| Formula | Symmetry | System | Method | Computed band gap [eV] | expt. |
|---|---|---|---|---|---|
| hexagonal germanium carbide | P-6m2, no. 187 | - | HSE | 0.0 | - |
| tetragonal Sr2Zn3Ga4Pb | P-4m2, no. 115 | +1.6% uniaxial deformation along [110] | r²SCAN | 0.0 | - |
| V3Hf2Ta3C8 | P2/m | - | HSE | 0.0 | - |
| NiNb2O6 | P42/mnm | - | evGW0@r2SCAN | 3.5 | NiNb2O6 (columbite-type orthorhombic, Pbcn): band gap 2.2 eV |
| trigonal In3LaAs2 | P-3m1, no. 164 | at the lattice parameters of Li3LaAs2 | HSE | 0.0 | - |
| monoclinic KCN5O2 | Cc, no. 9 | - | GGA-PBEsol | 2.8 | - |
| tetragonal HgZn3Te4 | I-42m, no. 121 | - | HSE | 1.5 | - |
| hexagonal MoAl5 | P6_322, no. 182 | - | PBEsol+DMFT | 0.0 | - |